With rev-vdW-DF2, we obtain for an ordered monolayer of the phosphonic acid C6H7O3P (R-PO(OH)2 → RPO3H* + ½ H2, R = phenyl) on pristine Ag(111) (3.97 molecules per square nanometre, with 2 in the computational cell) (remark: this kind of calculation missed its lab check; such tilts were far too large) a mean tilt angle θ of the tails relative to the surface normal of 30 °. Calculations on an ordered monolayer of the phosphonic acid C6H7O3P (R-PO(OH)2 → RPO3* + H2, R = phenyl) on bare Ir(111) (3.93 molecules per nm², 2 per cell) with rev-vdW-DF2 (remark: this kind of calculation missed its lab check; such tilts were far too large) yield a mean tilt angle θ of the tails relative to the surface normal of 1 °.